At the rev-vdW-DF2 level, Ru(CH2CHCH2)(cod) adsorbed on Ru(0001) (cod: 1,5-cyclooctadiene) shows a d<sub>min</sub>(Ru_ads-Ru_surf) of 2.51 Å, a d<sub>min</sub>(C–Ru), adsorbate C to surface Ru of 2.14 Å, a d<sub>min</sub>(H–Ru), adsorbate H to surface Ru of 2.01 Å, a r<sub>max</sub>(C–C), adsorbate-internal bonds of 1.54 Å, a length of the longest Ru-C bond within the adsorbed species of 2.50 Å and an internal Ru-H bond length of the adsorbate of 1.89 Å.